r2SCAN+rVV10 run on a-SiO₂ with 4.1 F/nm², Mo(CO)6 adsorbed, 1.45 nm² surface unit cell (remark: one patch of a glass that a learned potential made; the slab has a lower form) finished: shortest O–Si distance between the molecule and the surface (O in the molecule, Si in the surface) = 3.16 Å, sum of the Bader net atomic charges over the adsorbed molecule = 0.00 e
r2SCAN+rVV10 run on H-passivated Si(100)-2×1 with each dimer atom bonded to one H, dicarbonyl(cyclopentadienyl)(ethyl)ruthenium adsorbed, 1.18 nm² surface unit cell finished: shortest O–Si distance between the molecule and the surface (O in the molecule, Si in the surface) = 3.39 Å
r2SCAN+rVV10 run on amorphous Si₃N₄ surface with 4.3 NH₂ nm⁻² and 4.3 NH nm⁻², dicarbonyl(methylcyclopentadienyl)(nitrosyl)molybdenum adsorbed on a full inhibitor layer of acetic acid (bound by AcOH + NH2* → C2H3O2* + NH3; 4.3 per nm²), less one molecule per cell,, 1.16 nm² surface unit cell (remark: one patch of a glass that a learned potential made; the slab has a lower form) finished: shortest O–Si distance between the molecule and the surface (O in the molecule, Si in the surface) = 2.90 Å, precursor Mo height above the top non-hydrogen atom of the undisturbed layer = 1.0 Å, sum of the Bader net atomic charges over the adsorbed molecule = -0.01 e